amorphous SiO₂ with 1.4 free OH groups per square nanometre, top Si atom (originally bonded to 4 O) carrying 4 CH3COO (the surface has 4 H on its O atoms), 1.45 nm² cell by r2SCAN+rVV10 (remark: a state may be metastable; another Si also takes a fifth neighbour, which the equation doesn't show; one patch of a glass that a learned potential made; the site is in a strained three-membered ring; the surface is metastable, as it has a lower form) -> outward displacement of the Si atom 2.46 Å, CN of Si to the surface (remaining bonds, excluding ligands) 0